- orthorhombic PtSi (Pnma), (001) surface, 11.8 Å film: PBE (remark: doubtful: it includes the strain energy of another functional's geometry) E_surf 1.47 J/m2
- KGdO₂ (11-20) (R-3m), 3.5 Å film: PBEsol E_surf 0.85 J/m2